Within DFT-LDA, the (11-20) surface of ZrTiN2 (P-6m2) (9.2 Å film) (remark: doubtful: it includes the strain energy of another functional's geometry) is found to have a surface energy σ of 2.86 J m-2. Within DFT-LDA, a two-dimensional crystal of In₃Te₄ (R3̄m) (2-layer slab) is found to have an electronic DOS in a window of about ±0.2 eV centered on the Fermi energy of 0.212 states/eV per atom. Within GGA-PBEsol, a neutral vacancy on the Ag sublattice in AlAg₂Sc (Fm3̄m) (supercell of 32 atoms) is found to have an electronic DOS in a window of about ±0.4 eV centered on the Fermi energy of 0.432 states/eV per atom. Within GGA-PBE, a (010)-oriented surface of Ga₃In₃Sb₂As₄ (Cm) (film 19.2 angstroms in thickness) (remark: doubtful: it includes the strain energy of another functional's geometry) is found to have a surface energy σ of 0.46 J m-2. Within DFT-LDA, a Ta substitutional in Nb (Im3̄m) (1 of 32 replaced) (remark: doubtful: it includes the strain energy of another functional's geometry) is found to have an energy of substitution of 0.02 eV. As measured, bulk ZrS (NaCl type, Fm-3m) has a band gap of 0 eV (a metal, no gap). Within GGA-PBE, a (112̄0)-oriented surface of WC-type ZrS (film 6.9 angstroms in thickness) is found to have a computed bandgap of 0.00 eV. Within DFT-LDA, a (010)-oriented surface of W₂GeSi₃ (Amm2) (film 4.6 angstroms in thickness) is found to have an electronic DOS in a window of about ±0.2 eV centered on the Fermi energy of 0.836 states/eV per atom. Within PBEsol+D3, the (010) surface of LiInF4 (Pbcn) (17.6 Å film) is found to have an IP of 9.26 eV. Ge substituting for P in Al2NP (R3m) (1 in 7) was studied in GGA-PBEsol, where its a-axis lattice constant equals 3.402 Å, its c-axis lattice parameter equals 17.81 Å, its average distance from the dopant site to its 4 nearest neighbors equals 2.366 Å and its ΔV/V (per-atom volumes) equals -0.653 %. Within DFT-LDA, a neutral Ge interstitial in melilite-type ZnBa₂Ge₂O₇ (pure-element reservoirs, 24-atom supercell) (remark: doubtful: it includes the strain energy of another functional's geometry) is found to have a ΔEf of 2.56 eV. Within GGA-PBEsol, a neutral vacancy on the Ge sublattice (site 3 of 4) in SiGe (P1) (supercell size: 32 atoms, chemical potential limit: Ge-rich) is found to have a ΔEf of 2.86 eV. A (100)-oriented surface of Ag₃Mg (I4/mmm) (film 6.1 angstroms in thickness) was studied in GGA-PBE (remark: doubtful: it includes the strain energy of another functional's geometry), where its surface energy σ equals 1.02 J m-2.